| crystal | space group | case | theory | remark | result |
|---|---|---|---|---|---|
| AlInSe2 | P1 | - | GGA-PBEsol | doubtful: it includes the strain energy of another functional's geometry | excess enthalpy over a mechanical mixture of C2/m InSe and C2/m AlSe -8.340 meV per atom |
| SiSn | Imm2, #44 | - | r²SCAN | doubtful: the gap is so narrow that the bands may be crossed or inverted | theoretical band gap 0.12 eV |
| CsAg2I3 | Cmcm, #63 | neutral native Cs interstitial, 24-atom simulation cell, with respect to the elemental phases | r²SCAN | doubtful: it includes the strain energy of another functional's geometry | formation energy 0.23 eV |
| Co3Cu2 | Immm | (001) surface, 18.2 Å film | EAM (force field) | - | surface energy σ 2.28 J/m2 |
| TiWSi4 | F222, #22 | (110) surface plane, 4.0 Å thick layer | GGA-PBEsol | - | theoretical band gap 0.00 eV |
| 1T-platinum diselenide | P-3m1, #164 | 2D slab, number of layers: 3 | GGA-PBE | doubtful | DOS near EF (about ±0.2 eV) 0.178 states/eV per atom |
| In2GaAlSb4 | P3m1, #156 | (11-20) surface plane, 6.7 Å thick layer | LDA | doubtful: it includes the strain energy of another functional's geometry | surface energy σ 0.55 J/m2 |
| Al5InAs5P | Cm, #8 | - | MACE-MPA-0+D3(BJ) (machine-learned potential) | - | ΔHf -0.40 eV atom⁻¹ |
| In6Al2SbAs7 | Amm2, #38 | - | GGA-PBE | - | cell volume per atom 28.8 Å³ per atom |
| TaWN2 | Pmm2, #25 | - | r2SCAN+SOC | - | DOS near EF (about ±0.4 eV) 0.364 states/eV per atom |
| SnGe2C3 | Imm2, #44 | - | GGA-PBE | doubtful: it includes the strain energy of another functional's geometry | ΔHf 0.57 eV atom⁻¹ |
| In4Se3S | P3m1 | neutral Se vacancy (site 3 of 3), 32-atom cell | PBE+D3(BJ) | - | theoretical largest Eg near the Fermi energy 0.437 eV; theoretical energy separation between the highest filled and lowest empty states 0.437 eV |
| thortveitite (Sc2Si2O7) | C2/m | - | LDA | - | shortest interatomic contact 1.611 Å |
| TaSiC2 | R3m | (11-20) surface, 9.6 Å film | GGA-PBEsol | - | average nearest-neighbour interatomic distance 1.907 Å; slab thickness d between the centres of the outermost atoms 8.171 Å; shortest interatomic contact 1.806 Å |
| HfInC2 | P2/m, #10 | - | GGA-PBEsol | - | ΔHf 0.38 eV atom⁻¹ |
| beta-diniobium nitride | - | (10-10) surface plane, 9.1 Å thick layer | revPBE | - | work function φ 3.19 eV |